## SiOCH model surface of methylated a-SiO2 (2.8 Si-CH3/nm², 1.4 OH/nm²), reaction [C4H12NSi]* + Ru(PhEt)(Et-chd) → [C4H12NSi]Ru(PhEt)* + Et-chd (Ru(PhEt)(Et-chd) = (1-ethyl-1,4-cyclohexadiene)(ethylbenzene)ruthenium) at a full inhibitor layer of bis(dimethylamino)dimethylsilane (bound by SiMe2(NMe2)2 + H* → SiC4H12N* + C2H7N; 0.7 per nm²), A = 1.45 nm² per cell
optB88-vdW//r²SCAN+rVV10 results
remark: not checked against measurements; one patch of a glass that a learned potential made; other bonds change too; the slab may have a lower form
reaction energy (from the separated reactants to the separated products): 1.57 eV

## low-density a-InGaZnO4 model with ρ = 5.24 g·cm⁻³, Zn atom (bonded to 4 O; 2.85 Å from the defect) at interstitial H (charge +1; as a hydroxyl; nearest metals Ga at 2.4 Å, Ga at 2.5 Å, Zn at 2.9 Å, Zn at 3.1 Å and Ga at 3.2 Å)
HSE06 on r²SCAN geometries results
remark: such values missed their lab check; a learned potential made the glass
quadrupole coupling C_Q of ⁶⁷Zn: 21.5 MHz

## bare W(110) surface, reaction Mo(NtBu)2(NMe2)2 → Mo(NtBu)2(NMe2)* + NMe2* (Mo(NtBu)2(NMe2)2 = bis(tert-butylimido)bis(dimethylamido)molybdenum) at a full inhibitor layer of butanal (bound by butanal → C4H7O* + ½ H2; 4.0 per nm²), less one molecule per cell,, A = 1.48 nm² per cell
optB88-vdW//r²SCAN+rVV10 results
remark: not checked against measurements; the inhibitors move aside, over an unknown barrier
transition-state energy (relative to the separated reactants): 0.66 eV
activation barrier (from the adsorbed state): 1.93 eV
shift of the transition-state energy by the inhibitor (inhibited less uninhibited surface, each at its best site): 5.45 eV
reaction energy (from the separated reactants to the adsorbed products): -0.70 eV

## O at the fcc Cu Σ9 (221)[1-10] symmetric tilt GB, one impurity atom per 0.77 nm²
PBEsol results
remark: only its sign in r2SCAN was checked against measurements
Rice-Wang change in the work of separation per solute atom (negative if embrittling) (solute at its most stable site on either fracture surface): -1.30 eV

## Cu_i in amorphous LaAlO3, q = +1, cell-to-cell mean
PBEsol on r²SCAN geometries results
remark: not checked against measurements; a learned potential made the glass
barrier to migrate 10 Å from its lowest site: 1.53 eV

## Hf3As2 (Pnma), r2SCAN structure, axes b < c < a
r²SCAN with spin–orbit coupling results
mean Fermi velocity: 3.14 ×10⁵ m/s

## zinc-blende SiGe, Cr replacing Si, chemically ordered alloy, total spin moment of 2 μ_B in the 0 charge state and 3 μ_B in the -1 charge state
r2SCAN results
remark: may be a broken-symmetry spin state; this method missed its lab check
transition level above valence band (0/-1): 0.58 eV
transition level below conduction band (0/-1): 0.20 eV

## H–Si(100)(2×1) with one Si–H bond per dimer atom, surface Si atom (bonded to H and 2 Si, and to O of the adsorbate; 0.1 Å above the adsorbate-free surface's top heavy atom) beside reacted CF3COOH (inserted into a surface Si-Si bond), at a coverage of 0.85/nm²
PBEsol ΔSCF on r²SCAN+rVV10 geometries results
remark: other products may be lower
core-level Si 2p3/2 binding energy (from the vacuum level of the adsorbate-free surface, calibrated to one measured line): 105.09 eV
core-level Si 2p3/2 binding-energy shift (relative to the substrate's own line): 1.10 eV

## gas-phase reaction As(NMe2)3 + NH3 → As(NH2)(NMe2)2 + HNMe2
transition-state theory on ωB97M(2)//PBE0-D3(BJ) results
remark: not checked against measurements; the barrier from the reactants' complex may be much higher
log10 of the rate per molecule in s⁻¹ under 100 Pa of the co-reactant (200 °C): -13.2
log10 of the rate per molecule in s⁻¹ under 100 Pa of the co-reactant (300 °C): -10.5
log10 of the rate per molecule in s⁻¹ under 100 Pa of the co-reactant (400 °C): -8.6

## the gas-phase dissociative electron attachment e⁻ + InBr2I → InBr2⁻ + I
B2GP-PLYP-D3(BJ)//ωB97X-D3(BJ) results
remark: not checked against measurements
thermochemical threshold energy at 0 K: -0.72 eV

## bare wurtzite ZnO(10-10), C atom (in C9H24HfN3; bonded to 2 H, N and C; one of 3 alike) of the adsorbed product of the step Hf(NEtMe)4 → Hf(NEtMe)3* + NEtMe*, coverage 0.75 per nm²
PBEsol ΔSCF on r²SCAN+rVV10 geometries results
remark: not checked against measurements; the product may have lower forms
core-level C 1s binding-energy shift (relative to C bonded to 2 H, N and C in gaseous Hf(NEtMe)4): -0.08 eV

## gas-phase dissociation SnH2Ph → SnH2 + Ph
ωB97M-V//ωB97X-D3(BJ) results
remark: not checked against measurements
bond dissociation energy at 0 K: 2.16 eV

## reaction [TiO(H2O)5]²⁺ + C2H4O2 ⇌ [TiO(C2H4O2)(H2O)4]²⁺ + H2O in aqueous solution, ligand, in any protonation state: acetate
r²SCAN-D4/SMD//B3LYP-D4 with no outer waters results
remark: not checked against measurements, and ωB97M-V/SMD's mean absolute error on binding constants is 8.1 log units
log10 of the equilibrium constant at 25 °C: -2.7

## the gas-phase dissociation Ga(SiH3)2⁻ → Ga(SiH3) + SiH3⁻
ωB97M-V//ωB97X-D3(BJ) results
remark: not checked against measurements
dissociation energy at 0 K: 1.91 eV

## t-hafnium(IV) oxide, Al replacing Hf, optimal growth conditions for doping, Al at -6.62 eV and Hf at -9.07 eV on a chemical-potential scale where the pure elements are 0
r²SCAN with HSE06 band edges results
remark: not checked against measurements
formation energy with Fermi level at valence band top (charge +1): 0.68 eV
formation energy with Fermi level at valence band top (charge 0): 2.46 eV
formation energy with Fermi level at valence band top (charge -1): 3.41 eV
formation energy with Fermi level in mid gap: 0.22 eV

## Cu_Ga point defect close to the interface of amorphous Al2O3 on amorphous InGaZnO4, 1.9 Å from interface 1 on the amorphous InGaZnO4 side
TASK results
remark: one site in one model; one charge is only metastable; the glass itself may hold the carrier; includes a wider rearrangement of the stack; its depth differs with its charge; the same calculation in HSE06 missed its lab check
transition level above valence band of amorphous InGaZnO4 (+1/0): -0.66 eV

## CoSi2, (153) surface, fluorite structure, unreconstructed, terrace ending in a whole Si-Co-Si layer, vicinal to (111), third lowest-energy edge termination in PBEsol at midway chemical potentials, whose least coordinated atom is Co with 4 neighbours, with 1 fewer Si atom per period than the crystal and its terraces would have
RPBE on rescaled PBEsol geometries results
remark: not checked against measurements
surface energy (chemical potentials midway between the pure elements' limits): 1.8 J/m²

## wurtzite GaN with substitutional Zn on 6.25% of cations, charge-compensated by N vacancies on 2.08% of the N sublattice, zero pressure, one Ga45Zn3N47 SQS
r²SCAN+rVV10 results
density: 6.043 g/cm³
effective polar phonon frequency (perpendicular to c): 546 cm-1
effective polar phonon frequency (along c): 533 cm-1

## pristine Mo(110), surface Mo atom (bonded to 10 Mo, and to C and Ga of the adsorbate; 0.1 Å above the adsorbate-free surface's top heavy atom; one of 3 alike) beside intact adsorbed GaMe3, at a coverage of 0.89/nm²
PBEsol ΔSCF on r²SCAN+rVV10 geometries results
remark: its lab check passed, but had no case like this; at best metastable, as a reacted form is lower
core-level Mo 3d5/2 binding energy (from the Fermi level, calibrated to one measured line): 227.77 eV
core-level Mo 3d5/2 binding-energy shift (relative to the substrate's own line): -0.13 eV

## antipolar orthorhombic (Pbca) Hf0.5Zr0.5O2 with Al on 6.25% of the cation sites and compensating vacancies on 1.56% of the O sites, clamped to the polar phase's (111) plane at +1% biaxial strain, in its own lowest orientation, one quasi-random Hf15Zr15Al2O63 cell
r²SCAN+rVV10 results
effective coordination number of O: 3.3
mean bond length of O: 2.122 Å

## GaF3(01-12) slab with one more GaF3 unit, reaction Ga* + 3 F* + 3 CH4(g) → Ga(CH3)3(g) + 3 HF(g) at the added Ga atom (originally bonded to 6 F), surface area of 2.01 nm² per cell
rev-vdW-DF2//r²SCAN+rVV10 results
remark: r2SCAN+rVV10 missed its lab check on which materials etch
overall reaction energy per atom removed: 5.00 eV

## neutral Ga atom interacting with a second neutral Ga atom in vacuum, lowest electronic state identified
scalar-relativistic r²SCAN results
highest occupied orbital energy (1.2 Å apart): -5.82 eV
highest occupied orbital energy (1.3 Å apart): -5.94 eV
highest occupied orbital energy (1.4 Å apart): -5.90 eV
highest occupied orbital energy (1.5 Å apart): -5.67 eV
highest occupied orbital energy (1.6 Å apart): -5.47 eV
highest occupied orbital energy (1.8 Å apart): -5.10 eV

## a free-standing (010) film of 2 cation layers cut from polar orthorhombic (Pca21) ZrO2, polar axis c, with 2 × (O replaced by 2 F) on each face per 27 Å² cell
PBEsol on r²SCAN+rVV10 geometries results
remark: not checked against measurements
energy of the crystal that it was cut from relative to the bulk monoclinic (P21/c) phase: 52.3 meV per cation

## rock-salt columbium carbide, r2SCAN lattice parameters and atomic positions
r²SCAN with spin–orbit coupling + Boltzmann transport with a constant mean free path results
remark: the same calculation in r2SCAN missed its lab check
apparent carrier density from the size of the mean Hall coefficient at 295 K: 6.83 ×10²² cm⁻³
Hall mobility at 295 K per nm of mean free path: 1.28 cm²/(V s)

## single Cl-for-O substitution in an amorphous oxide with cation composition In:Ga:Zn = 1:1:2, averaged across sites
DD-PBE0 results
remark: a learned potential made the glass; not checked against measurements; the sites that gave a value needn't be typical
reaction energy of filling the O vacancy (negative if favourable) (from ½Cl2, charge 0 when empty and +1 when filled, Fermi level at the conduction band minimum): -1.17 eV

## triplatinum tetroxide (Pm-3n), r2SCAN lattice parameters and atomic positions
LAK + Boltzmann transport with a constant mean free path results
remark: the same calculation in r2SCAN missed its lab check
ordinary weak-field Hall coefficient at 295 K (negative if electron-like): 1.09 ×10⁻¹⁰ m³/C

## gaseous ZrCpBr2, name: dibromo(cyclopentadienyl)zirconium
ωB97X-D3(BJ) results
zero-point energy: 2.360 eV

## β-Si3N4(0001) (NH2: 6.0 nm⁻², NH: 6.0 nm⁻²), etch step (*N)2(*NH)TiF + H2O(g) → (*N)2TiF(OH)···*NH2 (H2O adding across the Ti-N back bond (to *NH); Ti in place of the reacting Si atom), simulation cell of 1.50 nm²
HSE06-D3(BJ)//r²SCAN+rVV10 results
remark: r2SCAN+rVV10 missed its lab check on barriers
activation barrier (from the adsorbed state): 0.76 eV
transition-state energy (relative to the separated reactants): 0.25 eV
reverse barrier: 0.59 eV

## P substitutional at the Sn site of freestanding single-layer 1T-SnS2
HSE06 results
remark: the defect holds the carrier little better than the perfect sheet does; such values missed their lab check
transition level above valence band (+2/+1): -0.36 eV
transition level below conduction band (+2/+1): 2.88 eV
transition level relative to the vacuum level (+2/+1): -7.80 eV

## gaseous SnH2(NHMe2), name: (dimethylamine)dihydridotin
binary-encounter-Bethe (BEB) theory on Hartree-Fock orbitals with an ωB97M-V threshold results
remark: not checked against measurements
peak total electron-impact ionization cross section: 13.3 Å²
electron energy at the peak of the ionization cross section: 62 eV

## elementary step CH3CHCH2* → CH3CHCH* + H* on the Si-terminated (011) surface of IrSi (axes b < a < c)
optB88-vdW//rev-vdW-DF2 results
remark: the same calculation in rev-vdW-DF2 missed its lab check
activation barrier from the adsorbed reactant: 0.80 eV
energy of the transition state relative to the gas-phase reactant: -0.30 eV

## amorphous In-Zn oxide (In:Zn = 1:2), In atom (bonded to 6 O at 2.11 to 2.41 Å), defect-free, quenched sample 2
r²SCAN with semicore states results
remark: such values missed their lab check, which had only other elements; a learned potential made the glass
quadrupole coupling C_Q of ¹¹⁵In: -240 MHz